DFT results

Compound & Method & Potential step due to the interface dipole [eV] \\
\hline
Pm-3m K3AuO(100) on P4/nmm WO3(001) & r²SCAN+rVV10 & -3.66 \\